Computed values

With r²SCAN, we obtain for Si on Ga's site next to Zn on Ga's site in wurtzite GaN [P63mc] (charge 0, C1 symmetry) a mean distance from Si to 4 N neighbours (for the defect's Si) of 1.777 Å and a net spin moment of 0 μB.